| Crystal | Symmetry | Method | Result |
|---|---|---|---|
| HgRh2S4 | Fd-3m | DFT (r2SCAN) | electron density of states mass 1.1 m_e; effective density of conduction states at 300 K 3.1e+19 per cm³; distance to the next conduction band 0.07 eV; hole mass 1.8 m_e; hole density of states mass 8.5 m_e; effective density of valence states at 300 K 6.2e+20 per cm³ |
| AmSi2O2N2 | P1 | DFT (r2SCAN) | hole mass (at 8° from the normal to the ab plane) 23 m_e |